1. In3ZnSr [I4mm, no. 107]: DFT-r2SCAN electron–phonon coupling constant times mean square phonon energy 41.8 meV², logarithmic average phonon frequency ω_log in r2SCAN 10.0 meV